* La2NbAg in Pmma: r2SCAN formation energy 0.12 eV per atom
* Sr4Ni3O9 in P321: r2SCAN+U formation energy -2.10 eV per atom
* V2OS3 in Pm: r2SCAN+rVV10 formation energy -1.42 eV per atom
* Cr2Mn4GeSiC2 in I-42m: r2SCAN formation energy -0.08 eV per atom
* MgNi3C in Pm-3m: r2SCAN formation energy -0.11 eV per atom
* AlIn2AsP2 in P21: r2SCAN+rVV10 formation energy -0.46 eV per atom
* MgV3O7 in Pnma: r2SCAN+U formation energy -2.57 eV per atom
* VBi2Te5 in P-3m1: r2SCAN+rVV10 formation energy -0.28 eV per atom